DFT results

## hcp Ru(0001) under a thin melt-quenched SiO2 layer deposited with about 4 extra O atoms per nm², overlayer of 42 atoms/nm², configurational average (n = 2), 101 Å² surface supercell
PBEsol + Boltzmann transport results
remark: the same calculation in r2SCAN missed its lab check; a learned potential made the layer
diffuse scattering fraction 1 - p (0 for specular scattering): 0.635
(ρ_film − ρ_0)·t/2 for a thick film with two identical surfaces: 4.57 μΩ cm nm

## bcc Mo(211) with 8.2 H atoms per nm², deposited at random and annealed, mean of 2 samples, 146 Å² surface cell
PBEsol + Boltzmann transport results
remark: the same calculation in r2SCAN missed its lab check
diffuse scattering fraction 1 - p (0 for specular scattering): 0.641
excess resistivity × film thickness per surface, thick-film limit, mean over current directions: 7.15 μΩ cm nm
(ρ − ρ_bulk)·d per surface of a thick film, current parallel to [1-1-1]: 5.98 μΩ cm nm
(ρ − ρ_bulk)·d per surface of a thick film, current parallel to [01-1]: 8.31 μΩ cm nm

## Al-terminated CsCl-type NiAl(111) roughened by 0.5 monolayer of its own atoms on random lattice sites, averaged over 2 configurations, surface cell area 128 Å²
r2SCAN + Boltzmann transport results
remark: this method missed its lab check on pure metals
diffuse scattering fraction 1 - p (0 for specular scattering): 0.795
(ρ_film − ρ_0)·t/2 for a thick film with two identical surfaces: 12.54 μΩ cm nm

## S adatom on hcp Ru(11-20), one per simulation cell, cell cross-section parallel to the surface: 80 Å²
r2SCAN + Boltzmann transport results
remark: this method missed its lab check
diffuse scattering fraction 1 - p (0 for specular scattering): 0.740
excess resistivity × film thickness per surface, thick-film limit, mean over current directions: 5.69 μΩ cm nm
(ρ − ρ_bulk)·d per surface of a thick film, current parallel to [0001]: 2.97 μΩ cm nm
(ρ − ρ_bulk)·d per surface of a thick film, current parallel to [1-100]: 8.42 μΩ cm nm
diffuse surface scattering cross section per defect: 8.9 Å²
increase in ρt over the clean surface, normalized to 1 defect per nm²: 0.68 μΩ cm nm

## bcc W(100) under a thin melt-quenched Al2O3 layer, layer of 50 atoms per nm², mean of 2 samples, 161 Å² surface cell
r2SCAN + Boltzmann transport results
remark: this method missed its lab check; a learned potential made the layer; the bare face reconstructs in this cell
diffuse scattering fraction 1 - p (0 for specular scattering): 0.814
(ρ_film − ρ_0)·t/2 for a thick film with two identical surfaces: 15.83 μΩ cm nm

## melt-quenched Si3N4 thin film on bcc Mo(100), overlayer of 48 atoms/nm², configurational average (n = 2), 159 Å² surface supercell
PBEsol + Boltzmann transport results
remark: the same calculation in r2SCAN missed its lab check; a learned potential made the layer; the bare face reconstructs in this cell
diffuse scattering fraction 1 - p (0 for specular scattering): 0.765
(ρ_film − ρ_0)·t/2 for a thick film with two identical surfaces: 9.37 μΩ cm nm

## Si-terminated fluorite CoSi2(111) with 6.8 N atoms per nm², deposited at random and annealed, mean of 2 samples, cut with its top layer 0.77 Å above the next (Co) layer, 147 Å² surface cell
r2SCAN + Boltzmann transport results
remark: this method missed its lab check on pure metals; some of the deposited atoms didn't stay
diffuse scattering fraction 1 - p (0 for specular scattering): 0.707
(ρ_film − ρ_0)·t/2 for a thick film with two identical surfaces: 13.35 μΩ cm nm

## MnP-type PdSi(010) roughened by a half-monolayer strip of its own atoms between two straight steps, step separation ~12.3 Å, 137 Å² surface supercell
r2SCAN + Boltzmann transport results
remark: this method missed its lab check on pure metals
diffuse scattering fraction 1 - p (0 for specular scattering): 0.757
excess resistivity × film thickness per surface, thick-film limit, mean over current directions: 17.40 μΩ cm nm
thickness times the resistivity added by one surface of a thick film, for [100] current running along the steps: 10.60 μΩ cm nm
product of film thickness and extra resistivity from each surface of a thick film, in the [001] direction across the step edges: 24.06 μΩ cm nm

## fcc Ir(110) with one adsorbed O atom per cell, 125 Å² surface cell
r2SCAN + Boltzmann transport results
remark: this method missed its lab check
diffuse scattering fraction 1 - p (0 for specular scattering): 0.575
excess resistivity × film thickness per surface, thick-film limit, mean over current directions: 4.01 μΩ cm nm
(ρ − ρ_bulk)·d per surface of a thick film, current parallel to [1-10]: 3.13 μΩ cm nm
(ρ − ρ_bulk)·d per surface of a thick film, current parallel to [001]: 4.90 μΩ cm nm
diffuse surface scattering cross section per defect: 12.2 Å²
increase in ρt over the clean surface, normalized to 1 defect per nm²: 0.85 μΩ cm nm

## fcc Rh(100) roughened by a compact island of about half a monolayer of its own atoms, cell cross-section parallel to the surface: 116 Å²
LAK + Boltzmann transport results
remark: the same calculation in r2SCAN missed its lab check
diffuse scattering fraction 1 - p (0 for specular scattering): 0.850
(ρ_film − ρ_0)·t/2 for a thick film with two identical surfaces: 5.61 μΩ cm nm

## fcc Ir(100) capped with a thin melt-quenched Ru layer, overlayer of 27 atoms/nm², configurational average (n = 2), 118 Å² surface supercell
r2SCAN + Boltzmann transport results
remark: this method missed its lab check; a learned potential made the layer; so thin a layer can crystallize, which makes the result depend on the cell
diffuse scattering fraction 1 - p (0 for specular scattering): 0.445
(ρ_film − ρ_0)·t/2 for a thick film with two identical surfaces: 3.30 μΩ cm nm

## fcc Cu(111) with one substitutional Sn atom per cell in its top layer, cell cross-section parallel to the surface: 89 Å²
LAK + Boltzmann transport results
remark: the same calculation in r2SCAN missed its lab check
diffuse scattering fraction 1 - p (0 for specular scattering): 0.459
(ρ_film − ρ_0)·t/2 for a thick film with two identical surfaces: 5.39 μΩ cm nm
diffuse surface scattering cross section per defect: 22.7 Å²
increase in ρt over the clean surface, normalized to 1 defect per nm²: 2.66 μΩ cm nm